DFT results

r²SCAN+rVV10 predicts that the band of the antisymmetric deformation of GeH3 bonded to Ge (2 modes per cell) at the reacting site before the step GeH3* → GeH* + H2(g) (at two bonded surface atoms (Ge-GeH3 and Ge-H)) on otherwise H-passivated (110) surface of Si (in-plane cell area of 1.3 nm²) has a mean harmonic wavenumber weighted by IR intensity of 877 cm-1 and a harmonic band position after H → D exchange of 623 cm-1.
PBEsol gives the band of the bend of OH bonded to Si (the higher in wavenumber of 2 such; one mode per cell) at the reacting site before the step O-H* + O-SiH3* → (O)2SiH2* + H2 (earlier: SiH3(NiPr2) binds at O-H and loses NiPr2 as HNiPr2) on OH-terminated amorphous SiO$_2$ (4.1 OH nm⁻²) (in-plane cell area of 1.5 nm²) (remark: such values missed their lab check in r2SCAN+rVV10; one small patch, and a learned potential made the glass) a harmonic normal-mode frequency of 1131 cm-1.